With HSE06 ΔSCF on r²SCAN+rVV10 geometries, we obtain for a C atom (in C6H17HfN2O; bonded to 3 H and N; one of 2 alike) of the adsorbed product of the step O-Hf(NEtMe)3* + H2O → O-Hf(NEtMe)2(OH)* + HNEtMe (earlier: Hf(NEtMe)4 binds at O-H and loses NEtMe as HNEtMe) on hydroxylated (0001) slab of hexagonal La2O3 (OH coverage: 10.0 nm⁻²) (coverage 0.83 per nm²) (remark: not checked against measurements; one of several forms of this termination; the surface is metastable, as it has a lower form; the product may have lower forms; a little less sure, as it converged slowly) a core-level shift of C 1s, referenced to C bonded to 3 H and N in isolated Hf(NEtMe)4, mean of 4 such atoms of -1.48 eV. With r²SCAN ΔSCF on r²SCAN+rVV10 geometries, we obtain for a C atom (in C2H5Zn; bonded to 3 H and C) of the adsorbed product of the step S-H* + ZnEt2 → S-ZnEt* + C2H6 on Ge(100)-(2×1):H,SH with one of each on every dimer and all SH along the same edge of the row (coverage 0.78 per nm²) (remark: not checked against measurements; the product may have lower forms) a C 1s CLS referenced to C bonded to 3 H and C in the free ZnEt2 molecule of -1.02 eV, an initial-state part of the C 1s shift (relative to C bonded to 3 H and C in gaseous ZnEt2) of 0.35 eV and a relaxation (final-state) contribution to the C 1s core-level shift relative to C bonded to 3 H and C in gaseous Zn(C2H5)2 of -1.37 eV. With HSE06 ΔSCF on r²SCAN+rVV10 geometries, we obtain for a C atom (in C4H12HfN2; bonded to 3 H and N; one of 4 alike) of the adsorbed product of the step O-H* + O-Hf(NMe2)3* → (O)2Hf(NMe2)2* + HNMe2 (earlier: Hf(NMe2)4 binds at O-H and loses NMe2 as HNMe2) on OH-terminated amorphous InGaZnO4 (6.9 OH nm⁻²) (coverage 0.86 per nm²) (remark: not checked against measurements; one small patch, and a learned potential made the glass; the surface is metastable, as it has a lower form; the product may have lower forms) a C 1s CLS referenced to C bonded to 3 H and N in free Hf(NMe2)4, average of 8 like atoms of -0.83 eV. With PBEsol ΔSCF on r²SCAN+rVV10 geometries, we obtain for a C atom (bonded to 3 H and F) of intact adsorbed CH3F on Ru(0001), with a quarter layer of O in hcp hollows (2×2) (coverage 0.99 per nm²) (remark: not checked against measurements) a vacuum-referenced C 1s BE shift (adsorbate-free substrate's work function added) from the gas-phase CH3F value for C with bonds to 3 H and F of -1.67 eV. With PBEsol ΔSCF on r²SCAN+rVV10 geometries, we obtain for a C atom (in C4H10AlO4; bonded to 2 O and 2 C) of the adsorbed product of the step O-AlMe(OiPr)* + O3 → O-AlMe(OCMe2-OOOH)* (earlier: AlMe2(OiPr) monomer binds at O-H and loses Me as CH4) on hydroxyl-terminated α-Al2O3(0001) at a bridging OH coverage of 15.3 nm⁻² (coverage 0.73 per nm²) (remark: not checked against measurements; the product may have lower forms) a ΔBE(C 1s) vs. C bonded to H, O and 2 C in AlMe2(OiPr)(g) of -0.02 eV. Calculations on a C atom (bonded to 3 H and C; one of 2 alike) of intact adsorbed AlMe2(OiPr) on bare (0001) face of beta-Si3N4 (coverage 0.67 per nm²) with PBEsol ΔSCF on r²SCAN+rVV10 geometries (remark: not checked against measurements; the surface is metastable, as it has a lower form; at best metastable, as a reacted form is lower) yield a chemical shift of the C 1s binding energy against C with 3 H and one C as neighbours in the free AlMe2(OiPr) molecule of 0.72 eV. Calculations on a C atom (in C12H30HfN3; bonded to 2 H, N, C and Hf) of the adsorbed product of the step O-H* + Hf(NEt2)4 → O-Hf(NEt2)3* + HNEt2 on hydroxylated monoclinic HfO2(-111) surface (2.3 terminal OH/nm², 2.3 bridging OH/nm²) (coverage 0.76 per nm²) with HSE06 ΔSCF on r²SCAN+rVV10 geometries (remark: not checked against measurements; the product may have lower forms) yield a core-level C 1s binding-energy shift (relative to C bonded to 2 H, N and C in gaseous Hf(NEt2)4, a mean over 8 such atoms) of 0.06 eV. With r²SCAN ΔSCF on r²SCAN+rVV10 geometries, we obtain for a C atom (bonded to 2 H, C and Ga; C-C 1.52 Å, C-Ga 2.03 Å) of intact adsorbed GaEt3 on hydroxylated m-ZrO2(-111) slab with 4.5 bridge-bonded OH per nm² of surface (coverage 0.75 per nm²) (remark: not checked against measurements; a bond of the surface opens) a ΔBE(C 1s) relative to C bonded to 2 H, C and Ga in gaseous GaEt3 of -1.14 eV, an initial-state C 1s CLS relative to C bonded to 2 H, C and Ga in gas-phase TEGa of 0.22 eV and a final-state (screening) part of the C 1s shift (relative to C bonded to 2 H, C and Ga in gaseous GaEt3) of -1.36 eV. With PBEsol ΔSCF on r²SCAN+rVV10 geometries, we obtain for a C atom (in C7H13N2Ti; bonded to H, 2 C and Ti; one of 5 alike) of the adsorbed product of the step N-Ti(C5H5)(NMe2)2* + NH3 → N-Ti(C5H5)(NH2)(NMe2)* + HNMe2 (earlier: TiCp(NMe2)3 binds at N-H and loses NMe2 as HNMe2) on (111) surface of TiN with a full NH overlayer where the next nitrogen layer would lie (coverage 1.08 per nm²) (remark: not checked against measurements; an idealized termination; the product may have lower forms; the hole is probably overscreened in this small cell; a charge-transfer final state, so the main line may lie higher) a core-level C 1s binding-energy shift (relative to C bonded to H, 2 C and Ti in gaseous TiCp(NMe2)3, after adding the adsorbate-free surface's work function) of -1.76 eV. Calculations on a C atom (bonded to 2 H, N and C; C-N 1.46 Å, C-C 1.53 Å; one of 2 alike) of intact adsorbed Hf(NEtMe)4 on unpassivated silicon (100) in the p(2×2) tilted-dimer structure (coverage 0.42 per nm²) with PBEsol ΔSCF on r²SCAN+rVV10 geometries (remark: not checked against measurements) yield a C 1s BE shift from C with 2 H, N and C as bonded neighbors in TEMAH vapor of -0.25 eV. With PBEsol ΔSCF on r²SCAN+rVV10 geometries, we obtain for a C atom (in a molecule with no bond to the surface; bonded to 3 H and C; one of 6 alike) of intact adsorbed Mo(NtBu)2(NMe2)2 on α-cristobalite SiO2(101) with 2.4 OSiMe3 and 2.4 OH per nm² (coverage 0.61 per nm²) (remark: not checked against measurements; one of several forms of this termination) a core-level C 1s binding-energy shift (relative to C bonded to 3 H and C in gaseous Mo(NtBu)2(NMe2)2) of -0.63 eV. With r²SCAN ΔSCF on r²SCAN+rVV10 geometries, we obtain for a C atom (in C10H9Co2O4; bonded to 3 H and C; one of 3 alike) of reacted dicobalt hexacarbonyl tert-butylacetylene (split into C10H9Co2O4 (on Ir), 2 × CO (on Ir) and H (on Ir)) on bare Ir(111) (coverage 0.63 per nm²) (remark: not checked against measurements; other products may be lower; a charge-transfer final state, so the main line may lie higher) a core-level C 1s binding-energy shift (relative to C bonded to 3 H and C in gaseous CCTBA, after adding the adsorbate-free surface's work function) of -1.35 eV and a final-state (screening) part of the C 1s shift (relative to C bonded to 3 H and C in gaseous CCTBA, after adding the adsorbate-free surface's work function) of -1.58 eV. With r²SCAN ΔSCF on r²SCAN+rVV10 geometries, we obtain for a C atom (in C10H24N3W; bonded to 3 H and C; one of 6 alike) of reacted W(NtBu)2(NMe2)2 (split into C10H24N3W (on Mo) and C2H6N (on Mo)) on bare Mo(110) (coverage 0.65 per nm²) (remark: not checked against measurements; other products may be lower; the hole is probably overscreened in this small cell; a charge-transfer final state, so the main line may lie higher) a core-level C 1s binding-energy shift (relative to C bonded to 3 H and C in gaseous W(NtBu)2(NMe2)2, after adding the adsorbate-free surface's work function) of 0.21 eV and a final-state (screening) part of the C 1s shift (relative to C bonded to 3 H and C in gaseous W(NtBu)2(NMe2)2, after adding the adsorbate-free surface's work function) of -1.58 eV. Calculations on a C atom (bonded to H and 2 C) of intact adsorbed CpH on bare (010) surface of NiSi (space group Pnma, b < a and b < c) (coverage 0.89 per nm²) with r²SCAN ΔSCF on r²SCAN+rVV10 geometries (remark: not checked against measurements; the thin slab distorts; the surface is metastable, as it has a lower form) yield a core-level C 1s binding-energy shift (relative to C bonded to H and 2 C in gaseous CpH, 1.35 and 1.46 Å from its heavy neighbours, after adding the adsorbate-free surface's work function) of -1.59 eV, an initial-state part of the C 1s shift (relative to C bonded to H and 2 C in gaseous CpH, 1.35 and 1.46 Å from its heavy neighbours, after adding the adsorbate-free surface's work function) of 1.58 eV and a final-state (screening) part of the C 1s shift (relative to C bonded to H and 2 C in gaseous CpH, 1.35 and 1.46 Å from its heavy neighbours, after adding the adsorbate-free surface's work function) of -3.17 eV. With PBEsol ΔSCF on r²SCAN+rVV10 geometries, we obtain for a C atom (bonded to 3 H and C; one of 4 alike) of intact adsorbed SiH2(NEt2)2 on bare (111)-oriented copper surface (coverage 0.67 per nm²) (remark: not checked against measurements; the hole is probably overscreened in this small cell; a charge-transfer final state, so the main line may lie higher) a core-level C 1s binding-energy shift (relative to C bonded to 3 H and C in gaseous SiH2(NEt2)2, after adding the adsorbate-free surface's work function) of 0.04 eV. Calculations on a C atom (in C9H21O3Ti; bonded to H, O and 2 C; one of 3 alike) of the adsorbed product of the step O-H* + Ti(OiPr)4 → O-Ti(OiPr)3* + iPrOH on In2O3(111) (bixbyite, hydroxylated, bridging OH: 3.4 nm⁻²) (coverage 0.56 per nm²) with r²SCAN ΔSCF on r²SCAN+rVV10 geometries (remark: not checked against measurements; the product may have lower forms) yield a core-level C 1s binding-energy shift (relative to C bonded to H, O and 2 C in gaseous Ti(OiPr)4) of -0.93 eV, an initial-state part of the C 1s shift (relative to C bonded to H, O and 2 C in gaseous Ti(OiPr)4) of 0.11 eV and a final-state (screening) part of the C 1s shift (relative to C bonded to H, O and 2 C in gaseous Ti(OiPr)4) of -1.04 eV. With PBEsol ΔSCF on r²SCAN geometries, we obtain for a Rh interstitial (Rh(i)) in 4H-carborundum (4H polytype, charge +3, atom: C with 4 Si at 1.92 to 2.00 Å and 1 Rh at 2.20 Å, 2.2 Å from the defect) (remark: such values missed their lab check) a carbon 1s core-electron binding energy minus its value at the same site in the defect-free lattice of 2.02 eV and a C 1s core-level shift with respect to the site-averaged pristine bulk value of 2.05 eV. Calculations on a C atom (bonded to 3 H and N; one of 2 alike) of intact adsorbed SiMe3(NMe2) on OH-terminated amorphous Ta2O5 (4.7 OH nm⁻²) (coverage 0.79 per nm²) with PBEsol ΔSCF on r²SCAN+rVV10 geometries (remark: not checked against measurements; one small patch, and a learned potential made the glass; the surface is metastable, as it has a lower form; at best metastable, as a reacted form is lower) yield an EB(C 1s) − EB(C 1s of C bonded to 3 H and one N in SiMe3(NMe2) gas) of -1.43 eV. With PBEsol ΔSCF on r²SCAN+rVV10 geometries, we obtain for a C atom (bonded to 2 H and 2 C; one of 2 alike) of intact adsorbed trimethyl(pyrrolidino)silane on bare W(110) (coverage 0.88 per nm²) (remark: not checked against measurements) a core-level C 1s binding-energy shift (relative to C bonded to 2 H and 2 C in gaseous SiMe3(NC4H8), after adding the adsorbate-free surface's work function) of -0.09 eV. With CCSD(T) with a fixed core hole on r²SCAN+rVV10 geometries, we obtain for a C atom (bonded to 2 H and 2 C; one of 2 alike) of gaseous 1,3-cyclohexadiene (chd) (isolated molecule) a C 1s chemical shift referenced to the carbon atom bonded to 4 H in the free CH4 molecule of -0.17 eV. Calculations on a substitutional B impurity neighboring a substitutional Be impurity (B(C)–Be(C)) in cubic carbon in Fd-3m, No. 227 (charge -1, atom: C with 3 C at 1.50 to 1.54 Å and 1 Be at 1.60 Å, 1.6 Å from the defect) with PBEsol ΔSCF on r²SCAN geometries (remark: such values missed their lab check; one k-point can split like atoms by about 0.3 eV) yield a C 1s core-level shift (CLS) referenced to the ideal bulk crystal of -2.87 eV. With PBEsol ΔSCF on r²SCAN+rVV10 geometries, we obtain for a C atom (bonded to N and 3 C; C-N 1.44 Å, C-C 1.54 Å) of intact adsorbed W(NtBu)2(NMe2)2 on bare C54-TiSi2(001) (coverage 0.64 per nm²) (remark: not checked against measurements; the thin slab distorts; the surface is metastable, as it has a lower form; partly dissociated, with a bond stretched by over 18%; a bond of the surface opens) a core-level C 1s binding-energy shift (relative to C bonded to N and 3 C in gaseous W(NtBu)2(NMe2)2, after adding the adsorbate-free surface's work function) of -0.94 eV. Calculations on a C atom (bonded to 3 H and Si; one of 3 alike) of gaseous trimethylsilane (SiHMe3) (isolated molecule) with CCSD(T) with a fixed core hole on r²SCAN+rVV10 geometries yield a C 1s chemical shift referenced to the carbon atom bonded to 4 H in the free CH4 molecule of -0.93 eV. Calculations on a C atom (in C2H6N; bonded to 3 H and N; C-N 1.45 Å; one of 2 alike) of reacted Sn(NMe2)4 (split into C4H12N2Sn (on Al and N), C2H6N (on Al and N) and C2H6N (on Al)) on bare AlN(10-10) surface (coverage 0.59 per nm²) with HSE06 ΔSCF on r²SCAN+rVV10 geometries (remark: not checked against measurements; other products may be lower) yield a C 1s CLS w.r.t. C coordinated to 3 H and 1 N in a free Sn(NMe2)4 molecule of -0.39 eV. Calculations on a C atom (bonded to 3 H and N; one of 4 alike) of intact adsorbed W(NtBu)2(NMe2)2 on distorted form of the adsorbate-free c-TaN(100) surface (coverage 0.65 per nm²) with PBEsol ΔSCF on r²SCAN+rVV10 geometries (remark: not checked against measurements; the thin slab distorts; the surface is metastable, as it has a lower form; the slab is probably too thin, so it may be 0.4 eV off; at best metastable, as a reacted form is lower; a bond of the surface opens) yield a core-level C 1s binding-energy shift (relative to C bonded to 3 H and N in gaseous W(NtBu)2(NMe2)2, after adding the adsorbate-free surface's work function) of -1.48 eV. With HSE06 ΔSCF on r²SCAN+rVV10 geometries, we obtain for a C atom (in CH3; bonded to 3 H, and to Ga of the surface) of reacted GaMe3 (split into C2H6Ga (on O) and CH3 (on Ga)) on bare (010) face of beta-Ga2O3 (coverage 0.73 per nm²) (remark: not checked against measurements; the surface is metastable, as it has a lower form; other products may be lower) a C 1s CLS (ref.: C bonded to 3 H and Ga in GaMe3 gas) of -0.44 eV. With PBEsol ΔSCF on HSE06 geometries, we obtain for a C atom (bonded to 3 Si at 1.86 to 1.95 Å and 1 P at 1.89 Å; bonded to the added P; 1.4 Å into the 4H-SiC from the interface at the Si face (0001) of 4H-SiC) at a Si dangling bond (backed by three C) with P in place of the Si (charge 0; 0.6 Å into the 4H-SiC from the interface at the Si face (0001) of 4H-SiC) in a stack of SiO2 on polar 4H-SiC surfaces (remark: atoms' shifts narrowly missed their lab check; one small model of the interface) a C 1s core-level shift relative to the same atom in the defect-free structure of 0.39 eV, a C 1s initial-state shift referenced to the same atom without the defect of 0.53 eV and a core-hole screening contribution to the C 1s shift with respect to the same atom in the absence of the defect of -0.14 eV. Calculations on a C atom (bonded to H and 2 C, and to 3 Co of the surface) of intact adsorbed CoCp2 on bare (0001)-oriented cobalt surface (coverage 1.19 per nm²) with r²SCAN ΔSCF on r²SCAN+rVV10 geometries (remark: not checked against measurements; partly dissociated, with a bond stretched by over 18%; at best metastable, as a reacted form is lower) yield a work-function-corrected C 1s binding energy shift vs. C with 4 bonded H neighbours in CH4 vapour (Φ of the adsorbate-free surface added) of -1.26 eV, an initial-state C 1s binding energy shift (vs. C bound to 4 H in gaseous CH4, work function of the adsorbate-free surface added) of 2.87 eV and a final-state (FS) term of the C 1s CLS (ref. C bound to 4 H in CH4 gas, adsorbate-free surface WF added) of -4.13 eV. Calculations on a C atom (in C2H6N; bonded to 3 H and N; one of 4 alike) of the adsorbed product of the step Hf(NMe2)3* → Hf(NMe2)2* + NMe2* (earlier: Hf(NMe2)4 dissociates at its bond to NMe2) on clean wurtzite ZnO(10-10) (coverage 0.75 per nm²) with PBEsol ΔSCF on r²SCAN+rVV10 geometries (remark: not checked against measurements; bonds had lengthened beforehand, which the equation doesn't show; the product may have lower forms) yield a C 1s CLS referenced to C bonded to 3 H and N in free Hf(NMe2)4, average of 8 like atoms of -0.34 eV. Calculations on a C atom (bonded to 3 H and Si; one of 3 alike) of intact adsorbed SiMe3(NMe2) on bare (111)-oriented palladium surface (coverage 0.95 per nm²) with r²SCAN ΔSCF on r²SCAN+rVV10 geometries (remark: not checked against measurements) yield a core-level C 1s binding-energy shift (relative to C bonded to 3 H and Si in gaseous SiMe3(NMe2), after adding the adsorbate-free surface's work function) of -0.71 eV, a C 1s BE shift (initial-state only, adsorbate-free surface WF added, vs. C bound to 3 H and Si in TMSDMA gas) of 1.56 eV and a final-state contribution to the C 1s core-level shift relative to C bonded to 3 H and Si in gas-phase SiMe3(NMe2) (work function of the adsorbate-free surface added) of -2.27 eV. Calculations on a C atom (in CH3; bonded to 3 H, and to 3 Ta of the surface) of reacted AlMe3 (split into C2H5Al (on Ta), H (on Ta) and CH3 (on Ta)) on bare Ta(110) (coverage 0.81 per nm²) with r²SCAN ΔSCF on r²SCAN+rVV10 geometries (remark: not checked against measurements; other products may be lower) yield a vacuum-referenced C 1s BE shift (adsorbate-free substrate's work function added) from the vapor-phase AlMe3 value for C with bonds to 3 H and Al of -0.46 eV, an initial-state part of the C 1s shift (relative to C bonded to 3 H and Al in gaseous AlMe3, after adding the adsorbate-free surface's work function) of 2.73 eV and a final-state (screening) part of the C 1s shift (relative to C bonded to 3 H and Al in gaseous AlMe3, after adding the adsorbate-free surface's work function) of -3.19 eV. With r²SCAN ΔSCF on r²SCAN+rVV10 geometries, we obtain for a C atom (bonded to 3 H and Al, and to Ru of the surface) of intact adsorbed AlMe2(OiPr) on bare RuAl(110) surface (coverage 1.00 per nm²) (remark: not checked against measurements; at best metastable, as a reacted form is lower) a core-level C 1s binding-energy shift (relative to C bonded to 3 H and Al in gaseous AlMe2(OiPr), 1.95 Å from its heavy neighbour, after adding the adsorbate-free surface's work function) of -1.22 eV, an initial-state part of the C 1s shift (relative to C bonded to 3 H and Al in gaseous AlMe2(OiPr), 1.95 Å from its heavy neighbour, after adding the adsorbate-free surface's work function) of 1.66 eV and a final-state (screening) part of the C 1s shift (relative to C bonded to 3 H and Al in gaseous AlMe2(OiPr), 1.95 Å from its heavy neighbour, after adding the adsorbate-free surface's work function) of -2.88 eV.